With ωB97M-V/C-PCM//B3LYP-D4, we obtain for oxidation by aqueous HO2⁻ of the Si–H bond in silicon modeled as a Si(SiH3)3–H cluster (+1 explicit H2O, [etchant] = 1 M, multi-step oxidation mechanism) (remark: this method missed its lab check; probably too high, as this functional overestimates saddles with a long O-O bond; with so few waters the separated reactants lie too high, so the etchant seems too reactive) a ΔG(isolated reactants → TS2) at 25 °C (H-O forms while Si-H and O-O break in TS2) of 69.4 kJ/mol.
Calculations on HF2⁻-induced splitting of Si(GeH3)3-OH (SiGe model cluster) at its Si–O bond under aqueous conditions (3 extra explicit H2O, [etchant] = 1 M, associative pathway) with r²SCAN-D4/SMD//B3LYP-D4 (remark: this method missed its lab check; in ωB97M-V/SMD it lies below a neighboring minimum, so is no barrier from that side) yield a free-energy change from the separated reactants to the second transition state (Si–O bond scission accompanied by hydrogen transfer) at 25 °C of 37.2 kJ/mol.
With LC-ωPBE-D3(BJ)/SMD//B3LYP-D4, we obtain for the breaking of the Si-Ge bond in a cluster model of SiGe, SiH2F-GeH3, on reaction with F⁻ in the aqueous phase (3 extra explicit H2O, [etchant] = 1 M, associative pathway) (remark: this method missed its lab check) a ΔG‡(TS2) with respect to the separated reactants for Si–Ge bond scission at 25 °C of 57.1 kJ/mol and a relative Gibbs energy ΔG of INT2 (bond cleaved, incoming group bound to the central atom, 25 °C, separated reactants as zero) of 57.0 kJ/mol.
Calculations on the aqueous cleavage of the Si-O bond of Si(GeH3)3-OH (a cluster model of SiGe) by HF with H3O⁺ (3 further explicit waters, etchant at 1 mol/L, its parts already together, associative path) with ωB97M-V/SMD//B3LYP-D4 (remark: this method missed its lab check; no saddle was found, so a constrained structure stands in for it) yield a ΔG‡(TS2) with respect to the separated reactants for Si–O bond scission at 25 °C of 39.6 kJ/mol.
Calculations on Si-H bond oxidation by H2O2 together with NH3 in water, with the Si(SiH3)F2-H cluster representing silicon (+3 explicit H2O, [preassociated etchant] = 1 M, stepwise oxidation) with ωB97M-V/C-PCM//B3LYP-D4 (remark: this method missed its lab check; probably too high, as this functional overestimates saddles with a long O-O bond) yield a ΔG‡ of TS2 for H transfer with O–H formation, Si–H cleavage and O–O cleavage at 25 °C, measured from the separated reactants of 62.7 kJ/mol.
With ωB97M-V/SMD//B3LYP-D4, we obtain for Si–N bond cleavage in SiF3-NHSiF3 (silicon nitride cluster model) via acid hydrolysis with aqueous H3O⁺ (3 extra explicit H2O, [etchant] = 1 M, associative pathway) (remark: this method missed its lab check; in ωB97M-V/SMD it lies below a neighboring minimum, so is no barrier from that side; probably too high, as the hydronium must stay beside the bond) a free energy of the hydrogen-transfer transition state TS2 with respect to the isolated reactants at 25 °C of 37.2 kJ/mol.
With LC-ωPBE-D3(BJ)/SMD//B3LYP-D4, we obtain for the aqueous cleavage of the Si-Si bond of Si(OSiH3)(SiH3)2-SiH3 (a cluster model of silicon under its native oxide) by HF2⁻ (3 further explicit waters, etchant at 1 mol/L, associative path) (remark: this method missed its lab check; in ωB97M-V/SMD it lies below a neighboring minimum, so is no barrier from that side) a ΔG(separated reactants → TS2) for Si–Si bond cleavage at 25 °C of 91.6 kJ/mol and a G(TS3, 2 H transfers) − ΣG(isolated reactants) at 25 °C of 92.8 kJ/mol.
With ωB97M-V/SMD//B3LYP-D4, we obtain for oxidation by aqueous HO2⁻ of the Si–H bond in silicon modeled as a SiH(SiH3)2–H cluster (no additional explicit water molecules, 1 M etchant, stepwise oxidation) (remark: this method missed its lab check; probably too high, as this functional overestimates saddles with a long O-O bond; with so few waters the separated reactants lie too high, so the etchant seems too reactive) a ΔG(isolated reactants → TS2) at 25 °C (H-O forms while Si-H and O-O break in TS2) of 55.8 kJ/mol.
With ωB97M-V/C-PCM//B3LYP-D4, we obtain for the aqueous cleavage of the Si-O bond of Si(OH)2-O in the ring Si(OH)2O(SiH2O) (a cluster model of strained SiO2) by H2F3⁻ (3 further explicit waters, etchant at 1 mol/L, associative path) (remark: this method missed its lab check; in ωB97M-V/SMD it lies below a neighboring minimum, so is no barrier from that side) a free-energy change from the separated reactants to the second transition state (Si–O bond scission accompanied by hydrogen transfer) at 25 °C of -23.3 kJ/mol.
Calculations on the aqueous cleavage of the In-P bond of In(OH)2(H2O)-PH2 (a cluster model of InP) by water (3 further explicit waters, in pure water, hydrolysis) with ωB97M-V/C-PCM//B3LYP-D4 (remark: this method missed its lab check; no saddle was found, so a constrained structure stands in for it; includes the metal's uptake of water; the metal may hold too few waters) yield a ΔG‡(TS2) with respect to the separated reactants for In–P bond scission at 25 °C of 25.5 kJ/mol.
Calculations on HCl-induced splitting of Ge(SiH3)3-OH (SiGe model cluster) at its Ge–O bond under aqueous conditions (1 M pre-complexed etchant, +3 explicit H2O, associative route) with LC-ωPBE-D3(BJ)/SMD//B3LYP-D4 (remark: this method missed its lab check; no saddle was found, so a constrained structure stands in for it) yield a ΔG‡(TS2) with respect to the separated reactants for Ge–O bond scission at 25 °C of -7.0 kJ/mol.
Calculations on H3PO4-induced splitting of Zr(OH)3-OZr(OH)3 (ZrO2 model cluster) at its Zr–O bond under aqueous conditions (3 added explicit waters, c(etchant) = 1 mol/L, via initial addition of the new group to the metal) with r²SCAN-D4/SMD//B3LYP-D4 (remark: this method missed its lab check; includes the metal's uptake of water; the metal may hold too few waters; forms with a further bridge, which can be much lower, were left out) yield a free energy of the hydrogen-transfer transition state TS2 with respect to the isolated reactants at 25 °C of -111.6 kJ/mol and a Gibbs energy ΔG of the Zr–O bond-breaking transition state TS3 at 25 °C referenced to infinitely separated reactants of -82.2 kJ/mol.
Calculations on HF-induced splitting of Si(OSiH3)2(OH)-OH (SiO2 model cluster) at its Si–O bond under aqueous conditions (3 extra explicit H2O, [etchant] = 1 M, associative pathway) with PBE0-D3(BJ)/SMD//B3LYP-D4 (remark: this method missed its lab check) yield a Gibbs free energy of TS2 (3 H transfers) relative to the separated reactants at 25 °C of 49.6 kJ/mol and a relative Gibbs energy of intermediate 3 (adduct, 25 °C, separated reactants = 0) of 28.1 kJ/mol.
Calculations on the Si-N cleavage reaction in the SiN_x wet etch by aqueous HF (model cluster SiF3-NHSiH3) (no further explicit waters, etchant at 1 mol/L, associative path) with PBE0-D3(BJ)/SMD//B3LYP-D4 (remark: this method missed its lab check; no saddle was found, so a constrained structure stands in for it) yield a ΔG‡(TS2) with respect to the separated reactants for Si–N bond scission at 25 °C of -11.3 kJ/mol.
With ωB97M-V/C-PCM//B3LYP-D4, we obtain for the attack of HF2⁻, accompanied by NH4⁺, that cleaves the Ta–O bond of TaO(OH)2-OTaO(OH)2 (a molecular model of Ta2O5) in water (route starting with metal binding of the new group, in 1 M pre-associated etchant with 3 extra explicit solvent waters) (remark: this method missed its lab check; the vibrations don't confirm a saddle; includes the metal's uptake of water; the metal may hold too few waters; forms with a further bridge, which can be much lower, were left out) a Gibbs energy at 25 °C of the second transition state, where the tantalum–fluorine bond forms, referenced to infinitely separated reactants of -152.3 kJ/mol.
Calculations on Si–N bond cleavage by aqueous OH⁻ in the silicon nitride cluster model SiF3-NHSiF3 (3 extra explicit H2O, [etchant] = 1 M, associative pathway) with ωB97M-V/C-PCM//B3LYP-D4 (remark: this method missed its lab check; in ωB97M-V/SMD it lies below a neighboring minimum, so is no barrier from that side) yield a Gibbs energy at 25 °C of the second transition state, where the silicon–oxygen bond forms, referenced to infinitely separated reactants of -73.1 kJ/mol.
With LC-ωPBE-D3(BJ)/SMD//B3LYP-D4, we obtain for water-induced Si–F scission in Si(OH)3-F under aqueous conditions (in neat water with 6 additional explicit waters, associative route) (remark: this method missed its lab check; in ωB97M-V/SMD it lies below a neighboring minimum, so is no barrier from that side) a free energy of the hydrogen-transfer transition state TS2 with respect to the isolated reactants at 25 °C of 35.6 kJ/mol.
Calculations on H3PO4-induced splitting of ScCl2(H2O)-OSc(OH)2(H2O) (Sc2O3 model cluster) at its Sc–O bond under aqueous conditions (3 added explicit waters, c(etchant) = 1 mol/L, via initial addition of the new group to the metal) with ωB97M-V/SMD//B3LYP-D4 (remark: this method missed its lab check; in ωB97M-V/SMD it lies below a neighboring minimum, so is no barrier from that side; includes the metal's uptake of water; the metal may hold too few waters; forms with a further bridge, which can be much lower, were left out) yield a free energy of the hydrogen-transfer transition state TS2 with respect to the isolated reactants at 25 °C of -132.7 kJ/mol.